## Rb3Te2Se (P3, no. 143)
DFT-r2SCAN results
remark: doubtful: the cell and its end members may not have kept one structure
ΔH_mix relative to RbSe (P-62m) and RbTe (P-62m): 6.509 meV/atom